Simulation summary

1. Ge-doped polar orthorhombic (Pca2_1) Hf₀.₅Zr₀.₅O₂ with Ge on 3.12% of the cation sites and uncompensated vacancies on 1.56% of the O sites, stress-free, one quasi-random Zr16Hf15GeO63 cell: r2SCAN meta-GGA (remark: not checked against measurements) theoretical band gap (counting any defect levels) 3.1 eV